With r2SCAN+rVV10, we obtain for SrAl2Te2Se2 (Cccm) a modulus of rigidity of 15 GPa and a tensile modulus of 38 GPa.
Calculations on double perovskite Ba2CoWO6 with r2SCAN+U yield a modulus of rigidity of 68 GPa and a tensile modulus of 175 GPa.
With r2SCAN meta-GGA, we obtain for MnPd5Sb (P4/mmm) a modulus of rigidity of 54 GPa and a tensile modulus of 146 GPa.
Calculations on Ca$_4$Sb$_2$Te (I$\bar{4}$2d) with r2SCAN meta-GGA yield a modulus of rigidity of 25 GPa and a tensile modulus of 63 GPa.